DFT results

DFT-r2SCAN gives LaY3S4 (No. 65) a shear modulus of 44.8 GPa, a Young's modulus of 116 GPa, a Poisson ratio of 0.30, a density of 4.99 g/cm³, a hydrostatic bulk modulus of 95.3 GPa and a universal anisotropy index of 2.8.

DFT-r2SCAN gives NaInO2 (R-3m) a shear modulus of 63.6 GPa, a Young's modulus of 159 GPa, a Poisson ratio of 0.25, a density of 5.70 g/cm³, a hydrostatic bulk modulus of 102 GPa and a universal anisotropy index of 0.43.

DFT-r2SCAN predicts that FeRuSb4 (P2/m) has a shear modulus of 76.3 GPa, a Young's modulus of 179 GPa, a Poisson ratio of 0.18, a density of 8.44 g/cm³, a hydrostatic bulk modulus of 89.6 GPa and a universal anisotropy index of 0.61.

r²SCAN+rVV10 gives MgGeF4 (No. 5) a shear modulus of 14.8 GPa, a Young's modulus of 37.9 GPa, a Poisson ratio of 0.28, a density of 3.50 g/cm³, a hydrostatic bulk modulus of 27.7 GPa and a universal anisotropy index of 3.4.

DFT-r2SCAN predicts that TaRhPt4 (No. 12) has a shear modulus of 106 GPa, a Young's modulus of 283 GPa, a Poisson ratio of 0.33, a density of 19.3 g/cm³, a hydrostatic bulk modulus of 280 GPa and a universal anisotropy index of 0.49.

r²SCAN+rVV10 predicts that La4BiAs2Te (No. 10) has a shear modulus of 37.2 GPa, a Young's modulus of 93.5 GPa, a Poisson ratio of 0.26, a density of 6.74 g/cm³, a hydrostatic bulk modulus of 64.4 GPa and a universal anisotropy index of 1.4.

DFT-r2SCAN gives Ta2VC2 (No. 12) a shear modulus of 150 GPa, a Young's modulus of 377 GPa, a Poisson ratio of 0.26, a density of 12 g/cm³, a hydrostatic bulk modulus of 257 GPa and a universal anisotropy index of 0.39.

DFT-r2SCAN gives KCo5S8 (No. 12) a shear modulus of 45.9 GPa, a Young's modulus of 117 GPa, a Poisson ratio of 0.27, a density of 4.34 g/cm³, a hydrostatic bulk modulus of 79.7 GPa and a universal anisotropy index of 0.81.